Computed values

crystal  case  functional  remark  shortest pseudocubic lattice parameter [Å]  intermediate axis length of the pseudocubic unit cell [Å]  longest pseudocubic lattice parameter [Å]
tetragonal-phase Hf0.5Zr0.5O2 with space group P42/nmc  epitaxial constraint: polar phase (101), biaxial strain 0%, orientation of lowest energy for this phase, 1 SQS, Hf16Zr16O64  DFT (r2SCAN)  not checked against measurements  5.051  5.083  5.221
polar orthorhombic (Pca21) Hf0.5Zr0.5O2 with Ca on 3.12% of the cation sites and compensating vacancies on 1.56% of the O sites  epitaxial constraint: polar phase (001), biaxial strain -2%, orientation of lowest energy for this phase, 1 SQS, Zr16Hf15CaO63  r2SCAN+rVV10  not checked against measurements  4.944  5.148  5.276
tetragonal (P42/nmc) Hf0.5Zr0.5O2 co-doped with 12.5 at.% Ga and 12.5 at.% Nb (cation basis)  fully relaxed, single Hf12Zr12Ga4Nb4O64 SQS  DFT (LDA)  not checked against measurements; the tetragonal cell is distorted, and is tetragonal only on average  4.977  4.993  5.160
Hf0.5Zr0.5O2 in the antipolar Pbca structure, dual-substituted on the cation sublattice with 12.5% Al and 12.5% Ta  fully relaxed, single Hf12Zr12Al4Ta4O64 SQS  DFT-PBEsol  not checked against measurements  4.941  5.013  5.173
P42/nmc tetragonal ZrO2 containing 6.25% cerium on the metal sites  epitaxial constraint: polar phase (001), biaxial strain 0%, orientation of lowest energy for this phase, 1 SQS, Zr30Ce2O64  r2SCAN+rVV10  not checked against measurements  5.088  5.099  5.289
polar orthorhombic (Pca21) Hf0.5Zr0.5O2 with Ti on 6.25% of the cation sites  clamped to the polar phase's (111) plane at +2% biaxial strain, in its own lowest orientation, one quasi-random Hf15Zr15Ti2O64 cell  DFT (LDA)  not checked against measurements  5.015  5.026  5.239
antipolar orthorhombic (Pbca) ZrO2 with Ga on 12.5% of the cation sites and compensating vacancies on 3.12% of the O sites  stress-free, one quasi-random Zr28Ga4O62 cell  DFT (r2SCAN)  not checked against measurements  5.031  5.080  5.220
non-polar Pbcn phase of HfO2 with 6.25% of the cations replaced by In and 6.25% by Nb  fully relaxed, single Hf28In2Nb2O64 SQS  DFT (r2SCAN)  not checked against measurements  4.898  5.218  5.746
cobalt-doped o-HfO2 (Pbcn), dopant content 3.12% of cation sites, compensating oxygen-vacancy content 1.56% of oxygen sites  fully relaxed, single Hf31CoO63 SQS  DFT (LDA)  not checked against measurements  4.891  5.139  5.614
tetragonal (P42/nmc) HfO2 with Al on 12.5% of the cation sites and compensating vacancies on 3.12% of the O sites  clamped to the polar phase's (111) plane at +2% biaxial strain, in its own lowest orientation, one quasi-random Hf28Al4O62 cell  DFT (LDA)  not checked against measurements; the tetragonal cell is distorted, and is tetragonal only on average  5.011  5.017  5.168
manganese-doped o-Hf0.5Zr0.5O2 (Pbcn), dopant content 3.12% of cation sites, compensating oxygen-vacancy content 1.56% of oxygen sites  fully relaxed, single Zr16Hf15MnO63 SQS  DFT-PBEsol  not checked against measurements  4.956  5.197  5.670
antipolar Pbca-ZrO2 with 3.12% O-site vacancies that are not charge-compensated  Zr32O62 cell at its equilibrium lattice parameters  DFT-PBEsol  not checked against measurements  5.022  5.052  5.248
vacancy-compensated La-doped HfO2 (monoclinic, P21/c) with 6.25% La on cation sites and 1.56% vacancies on O sites  epitaxial constraint: polar phase (001), biaxial strain -1%, orientation of lowest energy for this phase, 1 SQS, Hf30La2O63  DFT (r2SCAN)  not checked against measurements  5.006  5.228  5.336
vacancy-compensated Pb-doped Hf0.5Zr0.5O2 (monoclinic, P21/c) with 3.12% Pb on cation sites and 1.56% vacancies on O sites  fully relaxed, single Zr16Hf15PbO63 SQS  hybrid DFT (HSE06)  not checked against measurements  5.136  5.208  5.315
Hf0.5Zr0.5O2 in the antipolar Pbca structure, dual-substituted on the cation sublattice with 12.5% Sc and 12.5% Nb  fully relaxed, single Hf12Zr12Sc4Nb4O64 SQS  DFT (r2SCAN)  not checked against measurements  4.996  5.060  5.224
antipolar orthorhombic (Pbca) HfO2 with Si on 12.5% of the cation sites, with the dopants filling adjacent cation planes in turn, normal to the polar phase's c axis  Hf28Si4O64 cell at its equilibrium lattice parameters  DFT (r2SCAN)  not checked against measurements  5.004  5.021  5.200
P42/nmc tetragonal Hf0.5Zr0.5O2, Gd on 6.25% of cation sites, compensating O vacancies on 1.56% of O sites  epitaxial constraint: polar phase (111), biaxial strain +3%, orientation of lowest energy for this phase, 1 SQS, Hf15Zr15Gd2O63  DFT (r2SCAN)  not checked against measurements; the tetragonal cell is distorted, and is tetragonal only on average  5.155  5.186  5.241
P42/nmc tetragonal HfO2, Nd on 6.25% of cation sites, compensating O vacancies on 1.56% of O sites  epitaxial constraint: polar phase (111), biaxial strain 0%, orientation of lowest energy for this phase, 1 SQS, Hf30Nd2O63  DFT (r2SCAN)  not checked against measurements; the tetragonal cell is distorted, and is tetragonal only on average  5.115  5.121  5.173
Ge-substituted Pbca Hf0.5Zr0.5O2 (antipolar orthorhombic), Ge/(all cations) = 6.25%  epitaxial constraint: polar phase (001), biaxial strain 0%, orientation of lowest energy for this phase, 1 SQS, Hf15Zr15Ge2O64  DFT-PBEsol  not checked against measurements  4.985  5.014  5.267
calcium-doped ZrO2, antipolar orthorhombic phase (Pbca), 3.12% of cation sites doped, 1.56% of oxygen sites vacant as compensation  epitaxial constraint: polar phase (111), biaxial strain -2%, orientation of lowest energy for this phase, 1 SQS, Zr31CaO63  DFT (r2SCAN)  not checked against measurements  5.022  5.087  5.240
scandium-doped o-Hf0.5Zr0.5O2 (Pbcn), dopant content 6.25% of cation sites, compensating oxygen-vacancy content 1.56% of oxygen sites  epitaxial constraint: polar phase (001), biaxial strain -2%, orientation of lowest energy for this phase, 1 SQS, Hf15Zr15Sc2O63  DFT-PBEsol  not checked against measurements  4.933  5.128  5.701
Ce-doped Pbcn HfO2 (6.25 cat.% Ce)  epitaxial constraint: polar phase (001), biaxial strain +2%, orientation of lowest energy for this phase, 1 SQS, Hf30Ce2O64  DFT (LDA)  not checked against measurements  5.106  5.304  5.463
antipolar orthorhombic (Pbca) ZrO2  clamped to the polar phase's (001) plane at +2% biaxial strain, in its own lowest orientation  DFT (r2SCAN)  not checked against measurements  4.964  5.173  5.392
vanadium- and nitrogen-doped HfO2 in the nonpolar Pbcn o-phase (12.5% of cation sites and 6.25% of anion sites, respectively)  fully relaxed, single Hf28V4O60N4 SQS  DFT-PBEsol  not checked against measurements  4.865  5.148  5.676
Te-substituted Pbca ZrO2 (antipolar orthorhombic), Te/(all cations) = 3.12%  fully relaxed, single Zr31TeO64 SQS  r2SCAN+rVV10  not checked against measurements  5.042  5.093  5.269
polar o-Hf0.5Zr0.5O2 with 6.25% of the cations replaced by Si  epitaxial constraint: polar phase (001), biaxial strain +2%, orientation of lowest energy for this phase, 1 SQS, Hf15Zr15Si2O64  DFT-PBEsol  not checked against measurements  4.967  5.118  5.388
monoclinic (P21/c) HfO2 with Al on 12.5% of the cation sites and Ta on 12.5% of the cation sites  stress-free, one quasi-random Hf24Al4Ta4O64 cell  hybrid DFT (HSE06)  not checked against measurements  5.061  5.070  5.291
vacancy-compensated Mg-doped ZrO2 (monoclinic, P21/c) with 3.12% Mg on cation sites and 1.56% vacancies on O sites  epitaxial constraint: polar phase (001), biaxial strain -1%, orientation of lowest energy for this phase, 1 SQS, Zr31MgO63  DFT (r2SCAN)  not checked against measurements  5.019  5.224  5.359
6.25 cat.% La-doped tetragonal Hf0.5Zr0.5O2 (P42/nmc) with 1.56% compensating plus 1.56% uncompensated vacancies on the O sites  fully relaxed, single Hf15Zr15La2O62 SQS  hybrid DFT (HSE06)  not checked against measurements; the tetragonal cell is distorted, and is tetragonal only on average  5.104  5.119  5.213
antipolar orthorhombic (Pbca) Hf0.5Zr0.5O2 with Y on 12.5% of the cation sites and Nb on 12.5% of the cation sites  stress-free, one quasi-random Hf12Zr12Y4Nb4O64 cell  DFT (LDA)  not checked against measurements  4.983  5.036  5.201
vacancy-compensated Y-doped Hf0.5Zr0.5O2 (monoclinic, P21/c) with 6.25% Y on cation sites and 1.56% vacancies on O sites  fully relaxed, single Hf15Zr15Y2O63 SQS  DFT (LDA)  -  5.103  5.164  5.256
P42/nmc ZrO2 containing 6.25 cation% Ga, 6.25 cation% Sc and compensating vacancies on 3.12% of O sites  fully relaxed, single Zr28Ga2Sc2O62 SQS  DFT-PBEsol  not checked against measurements  5.070  5.078  5.088